Calculations on the reaction H* + H* → H2(g) (recombinative desorption) at the two atoms of one dimer (Si-H and Si-H) on hydrogen-passivated silicon (001) 2×1 surface with one buried Sb atom just under the reaction site (2.36 nm² supercell) with r2SCAN+rVV10 (remark: not checked against measurements) yield a reaction energy (to the separated products) of 1.23 eV, a reaction energy (to the adsorbed products, before desorption) of 1.21 eV and a desorption energy of the gaseous product of 0.02 eV.
Calculations on the reaction O-[C4H12NSi]* + Ru(EtCp)(NC4H4) → O-Ru(NC4H4)* + [C4H12NSi]EtCp (Ru(EtCp)(NC4H4) = (ethylcyclopentadienyl)(pyrrolyl)ruthenium) at a full inhibitor layer of bis(dimethylamino)dimethylsilane (bound by SiMe2(NMe2)2 + H* → SiC4H12N* + C2H7N; 0.7 per nm²) on SiOCH, modeled as methylated amorphous SiO₂ with 2.8 Si-CH₃ and 1.4 OH per nm² (surface cell area 1.45 nm²) with HSE06-D3(BJ)//r2SCAN+rVV10 (remark: not checked against measurements; one patch of a glass that a learned potential made; the slab may have a lower form) yield a reaction energy (from the separated reactants to the adsorbed products) of 2.98 eV and a reaction energy (from the separated reactants to the separated products) of 3.94 eV.
Calculations on the elementary step cyclo[C(CHCH)CHCHCHCHCH]* + O* -> cyclo[C(CHC)CHCHCHCHCH]* + OH* on the Mo(111) surface with RPBE//rev-vdW-DF2 (remark: not checked against measurements) yield a reaction energy (each species adsorbed separately) of -0.26 eV.
Calculations on the etch step (*Si)2(*SiF)Si• + SF6(g) → (*Si)2(*SiF)SiF + SF5(g) (the dangling bond taking F from SF6) on F-terminated Si(100)-(2×1), one F per dimer atom (1.18 nm² supercell) with HSE06-D3(BJ)//r2SCAN+rVV10 (remark: not checked against measurements; its electronic state is in doubt) yield a reaction energy (from the separated reactants to the adsorbed products, before desorption) of -1.47 eV and a desorption energy of the gaseous product of 0.24 eV.